Relaxed structures from a DFT study of S on O's site next to Ti on Hf's site in HfO2 (P21/c)

They can include metastable forms and reference structures, such as a clean host or a free molecule. Learned potentials proposed many of the starting structures, and made any amorphous part.

A periodic cell (Hf47O95STi), relaxed in HSE06:
144
Lattice="-4.2463 10.3485 -5.2284 4.2463 10.3485 5.2284 11.134 -5.1742 -5.2284" pbc="T T T"
Hf 7.732 7.542 -8.957
O 6.045 6.672 -8.17
O 6.69 9.14 -7.732
S 6.927 4.148 -7.642
O 8.58 1.659 -7.102
O 3.41 6.881 -7.056
O 8.444 6.889 -6.952
Hf -0.019 7.976 -6.754
Hf 5.143 7.963 -6.788
Hf 5.059 2.804 -6.687
Hf 7.345 0.231 -6.334
Hf 2.219 5.407 -6.317
Hf 2.221 10.553 -6.31
Hf 7.339 10.57 -6.315
O 9.044 -0.892 -6.019
O 3.897 4.285 -5.988
Ti 7.61 5.606 -6.003
O -1.191 9.476 -6.029
O 3.924 9.464 -6.013
O 9.048 9.455 -6.009
O 9.085 4.361 -5.947
O 10.915 -3.858 -5.416
O 5.762 1.305 -5.355
O 10.901 1.332 -5.355
O 5.923 6.49 -5.368
O 10.917 11.638 -5.376
O 0.645 6.5 -5.342
O 10.893 6.504 -5.326
O 0.643 11.673 -5.334
O 5.778 11.684 -5.342
O 1.119 9.014 -5.11
O 6.243 9.024 -5.109
O 6.187 3.799 -5.003
O 8.102 0.93 -4.473
O 2.983 6.088 -4.45
O -2.182 11.22 -4.418
O 2.954 11.223 -4.427
O 8.1 11.239 -4.432
O 8.161 6.07 -4.295
Hf 4.666 10.135 -4.151
Hf 9.74 15.397 -4.232
Hf 9.783 -0.201 -4.141
Hf 4.689 4.948 -4.125
Hf 9.883 4.921 -4.078
Hf -0.461 10.134 -4.142
Hf 9.802 10.137 -4.14
Hf 12.08 12.636 -3.799
Hf 6.9 2.376 -3.687
Hf 12.041 2.353 -3.702
Hf 1.778 7.55 -3.702
Hf 6.877 7.596 -3.662
Hf 12.035 7.552 -3.699
Hf 1.773 12.71 -3.699
Hf 6.923 12.738 -3.706
O -1.572 8.573 -3.459
O 8.541 -1.608 -3.378
O 3.482 3.487 -3.383
O 8.623 3.474 -3.386
O 3.486 8.648 -3.396
O 8.608 8.653 -3.397
O -1.659 13.8 -3.363
O 3.49 13.801 -3.422
O 8.628 13.84 -3.403
O 10.482 11.615 -2.757
O 5.331 1.26 -2.728
O 10.451 1.278 -2.732
O 0.217 6.424 -2.73
O 5.329 6.442 -2.739
O 10.466 6.434 -2.708
O 0.181 11.604 -2.714
O 5.333 11.605 -2.738
O 5.324 16.79 -2.723
O 5.785 -1.25 -2.494
O 0.684 3.915 -2.501
O 10.95 3.911 -2.491
O 0.679 9.096 -2.485
O 5.806 9.092 -2.503
O 10.932 9.093 -2.505
O 0.672 14.248 -2.493
O 5.808 14.275 -2.505
O 5.796 3.926 -2.446
O 2.526 1.696 -1.824
O 7.649 1.704 -1.799
O 12.781 1.697 -1.819
O 2.525 6.87 -1.815
O 7.62 6.915 -1.78
O 12.775 6.888 -1.825
O 2.516 12.053 -1.818
O 7.63 12.055 -1.823
O 2.509 17.242 -1.813
Hf -0.897 2.808 -1.545
Hf 4.234 2.799 -1.512
Hf 9.354 2.798 -1.515
Hf -0.902 7.976 -1.538
Hf 4.225 7.972 -1.523
Hf 9.351 7.99 -1.513
Hf 4.247 13.139 -1.543
Hf -0.878 13.163 -1.508
Hf 1.339 0.199 -1.106
Hf 1.331 5.387 -1.089
Hf 6.46 5.392 -1.071
Hf 11.556 5.409 -1.096
Hf 1.333 10.563 -1.084
Hf 6.45 10.563 -1.089
Hf 1.356 15.712 -1.119
O 3.029 4.271 -0.77
O 8.176 4.305 -0.791
O 13.276 4.309 -0.839
O 3.047 9.471 -0.799
O 8.167 9.481 -0.795
O 3.074 14.631 -0.82
O 4.879 6.499 -0.116
O 9.974 6.517 -0.113
O 4.889 11.674 -0.124
O 0.226 19.324 0.044
O 0.221 3.832 0.112
O 5.353 3.838 0.139
O 10.492 3.854 0.112
O 0.263 9.005 0.127
O 5.365 9.014 0.101
O 10.483 9.027 0.111
O 0.244 14.183 0.104
O 5.382 14.184 0.111
O 2.072 6.036 0.797
O 7.19 6.034 0.822
O 12.274 6.092 0.762
O 2.072 11.22 0.803
O 7.211 11.241 0.786
O 2.116 16.341 0.756
Hf 3.777 4.937 1.097
Hf 8.92 4.963 1.093
Hf 3.794 10.133 1.08
Hf 8.916 10.14 1.087
Hf 3.832 15.29 1.076
Hf 6.015 7.546 1.519
Hf 11.127 7.583 1.54
Hf 6.029 12.718 1.529
O 2.619 8.625 1.805
O 7.73 8.638 1.812
O 2.619 13.811 1.803
O 4.452 6.418 2.488
O 4.458 11.604 2.474
O 4.93 9.091 2.7
Hf 3.36 7.974 3.688

A periodic cell (Hf47O95STi, charge -1, net moment 1 μB), relaxed in HSE06:
144
Lattice="-4.2463 10.3485 -5.2284 4.2463 10.3485 5.2284 11.134 -5.1742 -5.2284" pbc="T T T"
Hf 7.745 7.572 -9
O 6.044 6.587 -8.201
O 6.664 9.18 -7.783
O 6.644 3.931 -7.683
O 8.524 1.701 -7.038
O 3.408 6.874 -7.038
Hf 5.087 2.795 -6.751
Hf 5.205 7.896 -6.782
Hf -0.008 7.986 -6.754
S 8.224 7.046 -6.616
Hf 7.329 0.205 -6.319
Hf 2.216 5.394 -6.318
Hf 2.238 10.519 -6.292
Hf 7.366 10.562 -6.334
O 9.198 9.644 -6.089
O 9.048 -0.886 -6.026
O 3.89 4.274 -6.01
Ti 7.306 5.025 -5.995
O 3.944 9.427 -6.022
O -1.195 9.471 -6.005
O 9.03 4.214 -5.94
O 10.919 -3.839 -5.423
O 5.754 1.278 -5.351
O 10.898 1.333 -5.342
O 5.722 6.386 -5.328
O 0.637 6.515 -5.344
O 10.928 6.521 -5.316
O 0.653 11.669 -5.328
O 5.784 11.658 -5.348
O 10.916 11.722 -5.319
O 1.114 9.017 -5.1
O 6.261 8.988 -5.139
O 6.127 3.706 -5.038
O 8.061 0.861 -4.428
O 2.922 6.032 -4.408
O -2.172 11.245 -4.416
O 2.966 11.195 -4.412
O 8.072 11.2 -4.409
Hf 4.696 10.096 -4.162
Hf 9.782 -0.205 -4.134
Hf 9.789 4.93 -4.09
Hf 4.647 4.959 -4.119
O 7.975 5.798 -4.144
Hf -0.464 10.151 -4.126
Hf 9.802 10.151 -4.145
Hf 9.796 15.331 -4.121
Hf 6.933 7.479 -3.763
Hf 6.892 2.325 -3.657
Hf 12.031 2.38 -3.701
Hf 12.03 7.54 -3.69
Hf 1.772 7.551 -3.694
Hf 1.797 12.713 -3.715
Hf 6.893 12.716 -3.705
Hf 12.011 12.759 -3.67
O 8.654 8.581 -3.482
O 8.574 -1.667 -3.395
O 8.649 3.362 -3.398
O 3.474 3.452 -3.384
O 3.49 8.625 -3.41
O -1.645 8.663 -3.379
O -1.598 13.793 -3.395
O 3.513 13.791 -3.437
O 8.598 13.815 -3.413
O 5.322 1.234 -2.714
O 10.461 1.285 -2.729
O 0.203 6.438 -2.724
O 5.315 6.427 -2.72
O 10.455 6.43 -2.716
O 0.206 11.632 -2.709
O 5.321 11.598 -2.739
O 10.45 11.606 -2.725
O 5.323 16.781 -2.727
O 5.797 -1.264 -2.493
O 0.681 3.928 -2.507
O 5.796 3.908 -2.469
O 10.93 3.928 -2.497
O 0.675 9.108 -2.492
O 5.816 9.082 -2.528
O 10.931 9.093 -2.507
O 0.76 14.32 -2.519
O 5.804 14.27 -2.504
O 2.519 1.701 -1.815
O 7.638 1.693 -1.77
O 12.752 1.763 -1.798
O 2.516 6.893 -1.803
O 7.601 6.949 -1.776
O 12.773 6.887 -1.822
O 2.51 12.08 -1.805
O 7.626 12.053 -1.825
O 2.522 17.257 -1.822
Hf -0.893 2.812 -1.547
Hf 4.236 2.794 -1.512
Hf 9.365 2.782 -1.517
Hf -0.889 7.971 -1.517
Hf 4.252 7.97 -1.54
Hf 9.347 7.968 -1.535
Hf -0.737 13.238 -1.497
Hf 4.237 13.154 -1.532
Hf 1.336 0.215 -1.096
Hf 1.337 5.394 -1.085
Hf 6.467 5.394 -1.098
Hf 11.583 5.394 -1.081
Hf 1.342 10.563 -1.073
Hf 6.453 10.553 -1.11
Hf 1.356 15.79 -1.073
O 3.043 4.292 -0.785
O 8.186 4.314 -0.819
O 13.308 4.319 -0.803
O 3.063 9.478 -0.808
O 8.184 9.488 -0.827
O 3.064 14.674 -0.811
O 4.886 6.502 -0.111
O 9.99 6.5 -0.123
O 4.892 11.676 -0.135
O 5.363 3.836 0.117
O 10.487 3.832 0.109
O 0.227 3.862 0.089
O 0.255 9.019 0.114
O 5.374 9.012 0.102
O 10.482 8.997 0.11
O 0.295 14.216 0.122
O 5.356 14.186 0.112
O 0.242 19.393 0.13
O 2.072 6.044 0.813
O 7.194 6.034 0.811
O 12.287 6.037 0.788
O 2.096 11.226 0.806
O 7.2 11.219 0.787
O 2.094 16.439 0.804
Hf 3.795 4.956 1.095
Hf 8.926 4.967 1.08
Hf 3.804 10.134 1.078
Hf 8.918 10.13 1.073
Hf 3.796 15.319 1.081
Hf 6.018 7.544 1.519
Hf 11.159 7.552 1.541
Hf 6.024 12.717 1.518
O 2.619 8.642 1.811
O 7.731 8.639 1.808
O 2.61 13.821 1.803
O 4.442 6.449 2.51
O 4.457 11.61 2.467
O 4.93 9.099 2.727
Hf 3.351 7.996 3.712

A periodic cell (Hf47O95STi, charge -2, net moment 2 μB), relaxed in HSE06:
144
Lattice="-4.2463 10.3485 -5.2284 4.2463 10.3485 5.2284 11.134 -5.1742 -5.2284" pbc="T T T"
Hf 7.828 7.612 -8.928
O 6.193 6.391 -7.965
O 6.645 9.171 -7.781
O 6.651 3.864 -7.725
O 8.517 1.701 -7.035
O 3.406 6.885 -7.033
Hf 5.07 2.749 -6.768
Hf 5.17 7.956 -6.766
Hf -0.027 7.98 -6.748
S 8.342 7.269 -6.488
Hf 7.329 0.195 -6.327
Hf 2.22 5.392 -6.315
Hf 2.221 10.549 -6.298
Hf 7.409 10.57 -6.321
Hf 7.206 5.214 -6.238
O 9.218 9.772 -6.111
O 9.057 -0.882 -6.031
O 3.929 4.29 -6.031
O 9.018 4.287 -6.019
O 3.93 9.449 -6.043
O -1.198 9.484 -6.011
O 5.756 1.297 -5.353
O 10.898 -3.826 -5.343
O 10.886 1.324 -5.349
O 5.672 6.449 -5.314
O 0.65 6.519 -5.345
O 10.955 6.454 -5.251
O 0.637 11.677 -5.342
O 5.769 11.685 -5.349
O 10.933 11.741 -5.326
O 6.179 3.762 -5.091
O 1.115 9.023 -5.101
O 6.225 9.021 -5.125
O 8.05 0.831 -4.418
O 2.925 6.021 -4.4
O -2.182 11.221 -4.363
O 2.964 11.209 -4.439
O 8.052 11.203 -4.388
O 7.91 5.777 -4.19
Hf 4.679 10.124 -4.159
Hf 9.807 10.123 -4.197
Hf 9.799 -0.203 -4.144
Hf 4.648 4.957 -4.112
Hf 9.785 4.981 -4.137
Hf -0.441 10.153 -4.108
Hf 9.795 15.314 -4.141
Hf 6.933 7.507 -3.76
Hf 6.912 2.344 -3.681
Hf 12.025 2.392 -3.71
Hf 1.766 7.554 -3.691
Hf 12.016 7.551 -3.72
Hf 1.77 12.733 -3.697
Hf 6.877 12.718 -3.719
Hf 12.035 12.712 -3.702
O 8.643 8.59 -3.472
O -1.571 13.802 -3.475
O 3.553 13.773 -3.457
O 8.623 -1.731 -3.42
O 3.486 3.437 -3.408
O 8.666 3.354 -3.446
O -1.64 8.648 -3.395
O 3.49 8.629 -3.42
O 8.606 13.796 -3.43
O 5.328 1.242 -2.723
O 10.463 1.285 -2.744
O 0.203 6.43 -2.723
O 5.312 6.427 -2.719
O 10.429 6.443 -2.704
O 0.266 11.58 -2.734
O 5.328 11.593 -2.735
O 10.452 11.585 -2.736
O 5.326 16.775 -2.726
O 0.889 14.367 -2.623
O 5.798 -1.265 -2.492
O 0.693 3.921 -2.495
O 5.808 3.911 -2.509
O 10.925 3.957 -2.517
O 0.674 9.084 -2.487
O 5.81 9.084 -2.516
O 10.93 9.075 -2.486
O 5.825 14.274 -2.503
O 2.51 1.719 -1.786
O 7.637 1.712 -1.794
O 12.715 1.833 -1.787
O 2.514 6.901 -1.805
O 12.77 6.889 -1.823
O 7.608 6.951 -1.791
O 2.554 12.07 -1.823
O 7.61 12.06 -1.812
O 2.513 17.245 -1.821
Hf -0.892 2.804 -1.534
Hf 4.241 2.803 -1.519
Hf 9.375 2.792 -1.542
Hf -0.897 7.982 -1.518
Hf 4.24 7.983 -1.533
Hf 9.354 7.973 -1.534
Hf 4.244 13.156 -1.538
Ti -0.641 13.297 -1.543
Hf 1.328 0.221 -1.062
Hf 1.342 5.396 -1.082
Hf 6.466 5.398 -1.11
Hf 11.583 5.403 -1.092
Hf 6.448 10.545 -1.096
Hf 1.318 10.612 -1.077
Hf 1.318 15.724 -1.092
O 3.07 4.33 -0.826
O 8.2 4.329 -0.844
O 13.319 4.34 -0.812
O 3.057 9.481 -0.804
O 8.187 9.496 -0.818
O 3.086 14.671 -0.815
O 4.9 6.515 -0.113
O 10.011 6.513 -0.111
O 4.905 11.683 -0.12
O 5.379 3.836 0.06
O 10.498 3.848 0.1
O 0.248 3.857 0.107
O 0.227 9.002 0.102
O 5.378 9.018 0.11
O 10.485 9.006 0.122
O 5.379 14.187 0.118
O 0.244 19.394 0.13
O 0.363 14.267 0.177
O 7.202 6.039 0.797
O 12.316 6.044 0.803
O 2.072 6.056 0.814
O 7.201 11.214 0.807
O 2.143 11.269 0.79
O 2.119 16.431 0.797
Hf 3.817 4.954 1.092
Hf 8.923 4.961 1.074
Hf 3.798 10.141 1.076
Hf 8.919 10.13 1.085
Hf 3.797 15.308 1.081
Hf 6.015 7.538 1.531
Hf 11.151 7.548 1.542
Hf 6.017 12.715 1.533
O 7.736 8.632 1.809
O 2.616 8.655 1.805
O 2.631 13.814 1.815
O 4.416 6.469 2.505
O 4.457 11.607 2.504
O 4.936 9.108 2.736
Hf 3.356 7.994 3.703

A periodic cell (Hf47O95STi), relaxed in DD-r2SCAN (22% exact exchange):
144
Lattice="-4.2408 10.328 -5.2028 4.2408 10.328 5.2028 11.0645 -5.164 -5.2028" pbc="T T T"
Hf 7.667 7.526 -8.907
O 5.98 6.661 -8.126
O 6.641 9.123 -7.697
S 6.884 4.153 -7.62
O 8.509 1.674 -7.054
O 3.358 6.891 -7.001
O 8.365 6.884 -6.896
Hf 5.024 2.801 -6.661
Hf 5.098 7.949 -6.749
Hf -0.036 7.958 -6.718
Hf 7.291 0.231 -6.3
Hf 2.19 5.394 -6.284
Hf 2.19 10.532 -6.277
Hf 7.283 10.548 -6.282
O 8.997 -0.869 -6.004
O 3.881 4.299 -5.975
Ti 7.543 5.577 -5.957
O -1.185 9.481 -6.019
O 3.902 9.469 -5.997
O 8.998 9.455 -5.994
O 9.034 4.362 -5.922
O 10.844 -3.847 -5.384
O 5.715 1.317 -5.32
O 10.827 1.334 -5.322
O 0.622 6.492 -5.309
O 5.864 6.482 -5.332
O 10.816 6.493 -5.292
O 10.841 11.616 -5.344
O 0.62 11.655 -5.302
O 5.729 11.665 -5.307
O 1.107 8.996 -5.088
O 6.205 9.006 -5.085
O 6.171 3.811 -4.988
O 8.039 0.916 -4.434
O 2.942 6.056 -4.407
O -2.193 11.183 -4.382
O 2.912 11.181 -4.383
O 8.034 11.198 -4.389
O 8.091 6.034 -4.246
Hf 9.68 15.374 -4.214
Hf 9.727 -0.196 -4.118
Hf 4.661 4.948 -4.107
Hf 9.827 4.916 -4.054
Hf -0.467 10.119 -4.121
Hf 4.634 10.121 -4.127
Hf 9.745 10.122 -4.119
Hf 12.013 12.613 -3.784
Hf 6.857 2.381 -3.667
Hf 11.971 2.353 -3.682
Hf 1.757 7.54 -3.681
Hf 11.965 7.543 -3.68
Hf 1.753 12.691 -3.679
Hf 6.877 12.719 -3.686
Hf 6.833 7.588 -3.641
O -1.557 8.537 -3.461
O 8.497 -1.615 -3.373
O 3.474 3.462 -3.386
O 8.588 3.45 -3.38
O 3.475 8.612 -3.395
O 8.573 8.614 -3.398
O -1.651 13.754 -3.359
O 3.48 13.753 -3.423
O 8.589 13.798 -3.405
O 5.293 1.259 -2.709
O 10.387 1.275 -2.71
O 0.203 6.41 -2.709
O 5.291 6.43 -2.717
O 10.401 6.423 -2.687
O 0.167 11.58 -2.694
O 5.295 11.583 -2.717
O 10.416 11.596 -2.736
O 5.284 16.757 -2.702
O 5.755 -1.242 -2.484
O 0.682 3.911 -2.492
O 10.898 3.907 -2.481
O 0.676 9.081 -2.476
O 5.776 9.081 -2.493
O 10.879 9.082 -2.497
O 0.665 14.221 -2.485
O 5.78 14.252 -2.495
O 5.769 3.923 -2.441
O 2.496 1.716 -1.799
O 7.593 1.724 -1.77
O 12.7 1.716 -1.79
O 2.493 6.879 -1.784
O 12.694 6.897 -1.796
O 2.484 12.053 -1.787
O 7.575 12.058 -1.794
O 2.474 17.233 -1.781
O 7.562 6.929 -1.746
Hf -0.893 2.801 -1.536
Hf 4.212 2.793 -1.505
Hf 9.307 2.792 -1.503
Hf -0.898 7.957 -1.529
Hf 4.202 7.956 -1.512
Hf 9.303 7.975 -1.503
Hf -0.883 13.13 -1.499
Hf 4.224 13.112 -1.533
Hf 1.331 0.198 -1.102
Hf 1.321 5.374 -1.081
Hf 6.424 5.381 -1.064
Hf 11.495 5.399 -1.089
Hf 1.323 10.542 -1.077
Hf 6.416 10.544 -1.083
Hf 1.344 15.677 -1.115
O 13.223 4.323 -0.855
O 3.027 4.283 -0.782
O 8.15 4.322 -0.804
O 3.046 9.477 -0.812
O 8.144 9.49 -0.81
O 3.074 14.628 -0.836
O 4.848 6.489 -0.107
O 9.919 6.511 -0.104
O 4.859 11.656 -0.116
O 0.234 19.283 0.036
O 0.227 3.822 0.11
O 5.335 3.831 0.133
O 10.448 3.847 0.109
O 0.271 8.988 0.123
O 5.348 8.997 0.097
O 10.44 9.013 0.108
O 0.249 14.153 0.099
O 5.364 14.156 0.107
O 2.05 6.003 0.815
O 7.142 6.002 0.841
O 12.201 6.064 0.777
O 2.05 11.178 0.82
O 7.164 11.199 0.802
O 2.092 16.284 0.772
Hf 3.763 4.931 1.095
Hf 8.881 4.96 1.091
Hf 3.781 10.119 1.076
Hf 8.878 10.127 1.085
Hf 3.82 15.265 1.073
Hf 5.989 7.536 1.512
Hf 11.075 7.575 1.534
Hf 6.005 12.699 1.522
O 2.628 8.588 1.778
O 7.715 8.601 1.784
O 2.628 13.764 1.776
O 4.432 6.404 2.482
O 4.438 11.582 2.468
O 4.921 9.078 2.681
Hf 3.357 7.956 3.67

A periodic cell (Hf47O95STi, charge -1, net moment 1 μB), relaxed in DD-r2SCAN (22% exact exchange):
144
Lattice="-4.2408 10.328 -5.2028 4.2408 10.328 5.2028 11.0645 -5.164 -5.2028" pbc="T T T"
Hf 7.678 7.558 -8.949
O 5.988 6.564 -8.144
O 6.61 9.161 -7.748
O 6.593 3.923 -7.65
O 8.445 1.718 -6.983
O 3.353 6.88 -6.984
Hf 5.041 2.784 -6.716
Hf 5.152 7.88 -6.744
Hf -0.028 7.966 -6.719
S 8.157 7.053 -6.557
Hf 7.27 0.201 -6.286
Hf 2.181 5.379 -6.285
Hf 2.203 10.497 -6.262
Hf 7.309 10.537 -6.302
O 9.148 9.642 -6.075
O 8.999 -0.864 -6.013
O 3.862 4.283 -5.996
Ti 7.249 5.018 -5.97
O 3.914 9.429 -6.009
O -1.196 9.47 -5.991
O 8.978 4.229 -5.925
O 10.84 -3.832 -5.385
O 5.701 1.277 -5.319
O 10.82 1.332 -5.308
O 5.669 6.377 -5.298
O 0.609 6.504 -5.311
O 10.853 6.507 -5.283
O 0.624 11.648 -5.297
O 5.731 11.637 -5.315
O 10.839 11.7 -5.286
O 1.097 8.997 -5.078
O 6.213 8.973 -5.115
O 6.082 3.696 -5.018
O 7.992 0.838 -4.386
O 2.877 6 -4.367
O -2.189 11.205 -4.377
O 2.921 11.154 -4.372
O 8.004 11.155 -4.369
Hf 9.721 -0.202 -4.112
Hf 9.725 4.926 -4.068
Hf 4.611 4.95 -4.097
O 7.904 5.768 -4.099
Hf -0.475 10.134 -4.104
Hf 4.659 10.08 -4.139
Hf 9.742 10.133 -4.124
Hf 9.736 15.303 -4.099
Hf 11.957 2.378 -3.681
Hf 1.747 7.539 -3.675
Hf 6.886 7.469 -3.746
Hf 11.958 7.527 -3.67
Hf 1.774 12.691 -3.698
Hf 6.845 12.693 -3.687
Hf 11.938 12.736 -3.65
Hf 6.843 2.324 -3.639
O 8.612 8.547 -3.478
O 8.532 -1.683 -3.395
O 8.609 3.335 -3.4
O 3.457 3.424 -3.384
O -1.637 8.627 -3.377
O 3.473 8.588 -3.409
O -1.59 13.748 -3.391
O 3.497 13.744 -3.436
O 8.558 13.766 -3.415
O 5.279 1.23 -2.695
O 10.394 1.278 -2.708
O 0.184 6.422 -2.704
O 5.273 6.412 -2.702
O 10.388 6.416 -2.696
O 0.19 11.607 -2.69
O 5.277 11.571 -2.72
O 10.382 11.58 -2.705
O 5.279 16.744 -2.707
O 5.764 -1.26 -2.485
O 0.675 3.921 -2.497
O 5.763 3.901 -2.462
O 10.872 3.922 -2.489
O 0.667 9.09 -2.483
O 5.785 9.064 -2.52
O 10.874 9.076 -2.498
O 5.772 14.242 -2.496
O 0.753 14.293 -2.511
O 2.484 1.717 -1.787
O 12.667 1.779 -1.769
O 2.482 6.898 -1.775
O 12.689 6.893 -1.793
O 7.565 12.048 -1.798
O 2.475 12.076 -1.777
O 2.488 17.242 -1.796
O 7.577 1.712 -1.742
O 7.543 6.955 -1.75
Hf -0.893 2.802 -1.537
Hf 4.208 2.785 -1.503
Hf 9.313 2.773 -1.509
Hf 4.226 7.95 -1.531
Hf 9.296 7.95 -1.526
Hf -0.891 7.953 -1.506
Hf 4.211 13.124 -1.523
Hf -0.734 13.207 -1.489
Hf 1.321 0.211 -1.089
Hf 1.322 5.38 -1.078
Hf 6.43 5.38 -1.095
Hf 11.52 5.379 -1.074
Hf 1.33 10.538 -1.066
Hf 6.415 10.527 -1.104
Hf 1.343 15.755 -1.067
O 3.037 4.302 -0.797
O 8.156 4.325 -0.833
O 13.253 4.33 -0.816
O 3.057 9.478 -0.82
O 8.153 9.488 -0.839
O 3.058 14.663 -0.822
O 4.854 6.49 -0.105
O 9.934 6.49 -0.114
O 4.858 11.654 -0.127
O 0.231 3.849 0.087
O 5.342 3.826 0.112
O 10.44 3.823 0.105
O 0.257 8.998 0.111
O 5.352 8.99 0.098
O 10.435 8.978 0.105
O 0.299 14.185 0.118
O 5.333 14.155 0.108
O 0.245 19.352 0.125
O 2.048 6.013 0.828
O 7.145 6.002 0.823
O 12.215 6.004 0.804
O 2.073 11.182 0.821
O 7.15 11.176 0.802
O 2.071 16.387 0.819
Hf 3.779 4.95 1.091
Hf 8.884 4.96 1.076
Hf 3.788 10.115 1.075
Hf 8.876 10.113 1.07
Hf 3.78 15.291 1.079
Hf 5.989 7.531 1.512
Hf 11.103 7.539 1.533
Hf 5.994 12.693 1.512
O 2.623 8.603 1.787
O 7.71 8.6 1.783
O 2.615 13.773 1.779
O 4.419 6.434 2.504
O 4.433 11.584 2.463
O 4.918 9.081 2.71
Hf 3.344 7.976 3.695

A periodic cell (Hf47O95STi, charge -2, net moment 2 μB), relaxed in DD-r2SCAN (22% exact exchange):
144
Lattice="-4.2408 10.328 -5.2028 4.2408 10.328 5.2028 11.0645 -5.164 -5.2028" pbc="T T T"
Hf 7.763 7.6 -8.883
O 6.134 6.375 -7.92
O 6.602 3.859 -7.691
O 6.595 9.155 -7.747
O 8.441 1.72 -6.98
O 3.356 6.893 -6.98
Hf 5.028 2.742 -6.733
Hf 5.125 7.939 -6.731
Hf -0.042 7.963 -6.714
S 8.267 7.268 -6.434
Hf 7.274 0.192 -6.295
Hf 2.19 5.379 -6.283
Hf 2.19 10.528 -6.268
Hf 7.354 10.546 -6.29
Hf 7.153 5.204 -6.209
O 9.169 9.773 -6.095
O 9.01 -0.857 -6.018
O 3.906 4.302 -6.019
O 8.968 4.301 -6.003
O -1.196 9.485 -5.998
O 3.906 9.452 -6.032
O 10.824 -3.815 -5.308
O 5.707 1.298 -5.32
O 10.812 1.325 -5.315
O 5.623 6.441 -5.282
O 0.626 6.509 -5.312
O 0.613 11.658 -5.311
O 5.72 11.666 -5.318
O 10.861 11.721 -5.293
O 10.885 6.443 -5.222
O 6.138 3.754 -5.071
O 1.101 9.005 -5.08
O 6.182 9.008 -5.104
O 7.983 0.809 -4.375
O 2.884 5.991 -4.36
O 2.924 11.172 -4.401
O -2.198 11.181 -4.323
O 7.987 11.161 -4.349
Hf 9.75 10.107 -4.176
Hf 9.74 -0.198 -4.122
Hf 4.614 4.951 -4.089
Hf 9.724 4.978 -4.114
O 7.846 5.752 -4.148
Hf -0.449 10.137 -4.086
Hf 4.646 10.11 -4.137
Hf 9.737 15.287 -4.12
Hf 6.866 2.345 -3.663
Hf 11.954 2.392 -3.69
Hf 1.746 7.544 -3.671
Hf 6.89 7.499 -3.744
Hf 11.947 7.54 -3.7
Hf 1.751 12.712 -3.679
Hf 6.833 12.696 -3.701
Hf 11.964 12.692 -3.682
O 8.604 8.562 -3.465
O 3.538 13.73 -3.455
O -1.562 13.756 -3.481
O 8.586 -1.748 -3.422
O 8.629 3.329 -3.447
O 3.474 3.41 -3.408
O -1.628 8.614 -3.393
O 3.477 8.594 -3.42
O 8.569 13.748 -3.431
O 5.288 1.239 -2.704
O 10.4 1.28 -2.723
O 0.188 6.417 -2.702
O 5.274 6.414 -2.701
O 10.366 6.43 -2.685
O 0.258 11.553 -2.717
O 5.289 11.569 -2.715
O 10.387 11.561 -2.717
O 5.286 16.741 -2.706
O 0.88 14.345 -2.611
O 5.77 -1.258 -2.484
O 0.69 3.916 -2.487
O 5.778 3.906 -2.5
O 10.87 3.953 -2.509
O 0.671 9.066 -2.477
O 5.783 9.068 -2.509
O 10.876 9.061 -2.478
O 5.796 14.249 -2.496
O 2.479 1.737 -1.758
O 7.581 1.733 -1.767
O 12.633 1.85 -1.756
O 2.484 6.908 -1.778
O 12.688 6.898 -1.793
O 7.553 6.957 -1.766
O 2.524 12.066 -1.795
O 7.553 12.058 -1.785
O 2.485 17.23 -1.795
Hf -0.889 2.797 -1.524
Hf 4.217 2.796 -1.509
Hf 9.327 2.785 -1.534
Hf -0.895 7.965 -1.507
Hf 4.219 7.963 -1.525
Hf 9.305 7.957 -1.525
Hf 4.221 13.128 -1.528
Ti -0.638 13.258 -1.535
Hf 1.318 0.219 -1.056
Hf 1.332 5.383 -1.076
Hf 6.433 5.386 -1.107
Hf 11.522 5.391 -1.087
Hf 6.413 10.522 -1.091
Hf 1.31 10.585 -1.071
Hf 1.312 15.694 -1.086
O 8.173 4.341 -0.856
O 3.069 4.344 -0.84
O 13.267 4.355 -0.826
O 3.056 9.481 -0.815
O 8.159 9.498 -0.829
O 3.083 14.662 -0.826
O 4.87 6.504 -0.107
O 9.957 6.503 -0.104
O 4.875 11.662 -0.113
O 0.253 3.848 0.102
O 5.36 3.828 0.058
O 10.454 3.839 0.095
O 0.232 8.984 0.098
O 5.36 8.998 0.105
O 10.44 8.987 0.117
O 5.361 14.158 0.113
O 0.249 19.355 0.125
O 0.367 14.237 0.173
O 2.052 6.027 0.829
O 7.159 6.011 0.808
O 12.244 6.011 0.819
O 2.122 11.225 0.808
O 7.154 11.172 0.821
O 2.101 16.382 0.813
Hf 3.803 4.949 1.088
Hf 8.884 4.956 1.07
Hf 3.787 10.123 1.074
Hf 8.881 10.114 1.082
Hf 3.785 15.282 1.078
Hf 5.99 7.527 1.523
Hf 11.1 7.537 1.534
Hf 5.991 12.694 1.526
O 2.623 8.617 1.781
O 7.718 8.597 1.785
O 2.639 13.768 1.79
O 4.399 6.455 2.499
O 4.437 11.583 2.499
O 4.927 9.092 2.719
Hf 3.351 7.975 3.687
